{"formula": "La₆Ac₂O₁₀NF", "sg": "Pm", "xc": "r²SCAN", "shear modulus μ [GPa]": 39, "Young's modulus [GPa]": 105}
{"formula": "Y₂Pd₂O₅", "sg": "P4₂/m", "xc": "r²SCAN", "shear modulus μ [GPa]": 50, "Young's modulus [GPa]": 135}
{"formula": "LiTa₆Nb₁₂C₁₅S₆", "sg": "P3̄1m", "xc": "r²SCAN", "shear modulus μ [GPa]": 83, "Young's modulus [GPa]": 205}
{"formula": "NaAl₃Si₂F₁₈", "sg": "P3̄m1", "xc": "r²SCAN", "shear modulus μ [GPa]": 24, "Young's modulus [GPa]": 55}